Calculated properties

1. Dion–Jacobson layered perovskite CsBa$_2$Ta$_3$O$_{10}$, K substitutional on Ba, in the growth limit that most favours this defect: r2SCAN with HSE06 band edges (remark: further charges may be stable) formation energy (charge -1, Fermi level at VBM) 2.35 eV
2. BaY2Si2O7F2 [P-1], Ba vacancy, in the growth that favours it most: r2SCAN with HSE06 band edges formation energy ΔE$_f$ with the Fermi level at the center of the bandgap 0.33 eV
3. Y$_5$Rh$_2$In$_4$ [Pbam, No. 55], (100) facet, In termination above 2 Y: r2SCAN E$_{vac}$ − E$_F$ 3.58 eV
4. Ag3BiS3 [P21/c], S vacancy, site 4e at 0.44 0.66 0.6: DD-RSH-CAM (remark: further charges may be stable) trap level E$_t$ − E$_v$ (2+/0) 0.77 eV, trap depth E$_c$ − E$_t$ (2+/0) 1.34 eV, trap level E$_t$ − E$_v$ (0/2-) 1.76 eV, trap depth E$_c$ − E$_t$ (0/2-) 0.35 eV
5. BaGeSiS$_4$ [P2$_1$/m, No. 11], (10$\bar{1}$) facet, S termination above Ba: r2SCAN+rVV10 change in distance of the outermost S atoms from the slab midplane on relaxation -0.03 Å
6. CrVO4-type indium phosphate [Cmcm, No. 63], (111) facet, a half layer of In termination above O: r2SCAN E$_{surf}$ 1.02 J m-2
7. silicon-I, Pt substitutional: HSE06 trap level E$_t$ − E$_v$ (2+/+) 0.05 eV, trap depth E$_c$ − E$_t$ (2+/+) 1.09 eV, trap level E$_t$ − E$_v$ (+/0) 0.38 eV, trap depth E$_c$ − E$_t$ (+/0) 0.76 eV, trap level E$_t$ − E$_v$ (0/-) 0.84 eV, trap depth E$_c$ − E$_t$ (0/-) 0.30 eV; vs measured: Si (Fd-3m): defect level above the valence band = 70 meV (for Pt, double donor, ++/+, approximate), defect level above the valence band = 0.08 eV (for Pt, double donor, substitutional), defect level above the valence band = 0.32 eV (for Pt, donor, deep), defect level below the conduction band = 0.85 eV (for Pt, donor, substitutional), defect level above the valence band = 0.42 eV (for Pt, acceptor, lower of two levels), defect level below the conduction band = 0.26 eV (for Pt, dominant acceptor, n-type)
8. KBaFeO$_3$ [Cmce, No. 64], (010) facet, K termination above O, from the bulk band edges: HSE06 ionisation energy 3.97 eV